compound; space group; system; functional; work function Φ [eV]
NbZrTe4; C2/m, No. 12; 2D sheet, 1 layer; HSE06+D3(BJ); 4.7